DFT results

According to r²SCAN, InGa5P3Bi3 (P3m1) has a mean density of states in a window of roughly ±0.4 eV centred on E_F of 0.155 states/eV per atom.
At the r²SCAN level, GeSe₂ (Pa-3) (remark: doubtful) shows a mean density of states in a window of roughly ±0.4 eV centred on E_F of 0.313 states/eV per atom.
According to PBEsol, ordered Ag₂Sn₀.₅Ge₀.₅ (P1) has a mean density of states in a window of roughly ±0.4 eV centred on E_F of 0.332 states/eV per atom, a maximum phonon frequency at Γ (simulation cell) of 147.1 cm-1 and a ΔE_mix vs. C2/m Ag₂Sn and C2/m Ag₂Ge of -1.553 meV atom⁻¹.
At the r2SCAN+rVV10 level, A15 IrMo₃ shows a mean density of states in a window of roughly ±0.4 eV centred on E_F of 1.071 states/eV per atom.
According to PBEsol, HfNb₂Ru₃N₆ (hafnium niobium ruthenium nitride) (P312) has a mean density of states in a window of roughly ±0.4 eV centred on E_F of 0.501 states/eV per atom, a Hill shear modulus of 152.8 GPa, a Hill Young's modulus E_H of 395.8 GPa, an elastic tensor component C11 of 467.9 GPa, an elastic tensor component C12 of 206.8 GPa and an elastic tensor component C13 of 229.5 GPa.
At the AM05 level, CoRu₃Pd₄Si₄ (cobalt ruthenium palladium silicide) (I-42m) shows a mean density of states in a window of roughly ±0.4 eV centred on E_F of 0.950 states/eV per atom, a spin polarization near the Fermi level of -13.89 % and a max. atomic spin moment m_s of 0.713 μB.
According to r²SCAN, the Zr-Al compound ZrAl₂ (P6/mmm) has a mean density of states in a window of roughly ±0.4 eV centred on E_F of 0.411 states/eV per atom and a maximum phonon frequency at Γ (simulation cell) of 417.6 cm-1.
According to PBEsol, RuGe₂ (ruthenium germanide) (I4/mcm) has a mean density of states in a window of roughly ±0.4 eV centred on E_F of 0.533 states/eV per atom, a Hill shear modulus of 81.86 GPa, a Hill Young's modulus E_H of 211.9 GPa, an elastic tensor component C11 of 290.9 GPa, an elastic tensor component C12 of 114.6 GPa and an elastic tensor component C13 of 108.3 GPa.
At the rev-vdW-DF2 level, ordered LaP₀.₅Sb₀.₅ (R-3m) shows a mean density of states in a window of roughly ±0.4 eV centred on E_F of 0.231 states/eV per atom.
At the LDA level, the Ta-Co-Cu compound TaCo₂Cu (Immm) shows a mean density of states in a window of roughly ±0.4 eV centred on E_F of 0.539 states/eV per atom.
According to HSE06, the Rh-Pt-Au compound RhPt₄Au₄ (I4/mmm) has a mean density of states in a window of roughly ±0.4 eV centred on E_F of 0.681 states/eV per atom and a ΔE_mix vs. I4/mmm Pt₅Au₄ and I4/mmm Rh₅Au₄ of 8.001 meV atom⁻¹.
At the r2SCAN+rVV10 level, Sc6N3S2O (C2/m) shows a mean density of states in a window of roughly ±0.4 eV centred on E_F of 0.292 states/eV per atom.
According to optB88-vdW, the Ni-Pd-In-Sn compound Ni₃Pd₃In₂Sn₄ (Imm2) has a mean density of states in a window of roughly ±0.4 eV centred on E_F of 0.421 states/eV per atom.
At the HSE06 level, the Pd-Co-Ag compound Pd₃CoAg₂ (P4/mmm) shows a mean density of states in a window of roughly ±0.4 eV centred on E_F of 0.408 states/eV per atom, a spin polarization near the Fermi level of -44.61 % and a max. atomic spin moment m_s of 2.442 μB.
According to vdW-DF-cx, TiNbS (titanium niobium sulfide) (P4/nmm) has a mean density of states in a window of roughly ±0.4 eV centred on E_F of 0.657 states/eV per atom.
At the optB88-vdW level, the Sr-Pd-Pt-Sn compound Sr₂PdPtSn₆ (Amm2) shows a mean density of states in a window of roughly ±0.4 eV centred on E_F of 0.382 states/eV per atom and a ΔE_mix vs. I4mm SrPdSn₃ and I4mm SrPtSn₃ of 0.391 meV atom⁻¹.